HSE06 on r2SCAN geometries predicts that an O atom (bonded to 3 In and 1 Ga; 2.64 Å from the defect) at interstitial H (charge +1; as a hydroxyl; nearest metals In at 2.3 Å, In at 2.6 Å, In at 2.7 Å, In at 2.9 Å and In at 3.3 Å) in amorphous In-Ga-Zn oxide (In:Ga:Zn = 3:1:1) (remark: such values missed their lab check; a learned potential made the glass; includes a lasting rearrangement of the glass; the sign means little, as η is near 1) has a ¹⁷O quadrupolar coupling constant C_Q of -2.03 MHz.
HISS predicts that a defect pair of a manganese dopant on a gallium site and a fluorine dopant on a nitrogen site in gallium nitride (overall spin moment 4 μB when the defect charge is +2, 5 μB when it is +1) (remark: such values missed their lab check) has a ΔE_rel at q = +2, initial geometry q = +1 of 0.74 eV, a mean number of phonons emitted (Huang–Rhys factor) on relaxing in charge state +2 from the charge +1 geometry of 15, an effective phonon energy at charge +2, +2/+1 configuration coordinate of 45 meV, a ΔE_rel at q = +1, initial geometry q = +2 of 0.88 eV, a mean number of phonons emitted (Huang–Rhys factor) on relaxing in charge state +1 from the charge +2 geometry of 18 and an effective phonon energy at charge +1, +2/+1 configuration coordinate of 46 meV.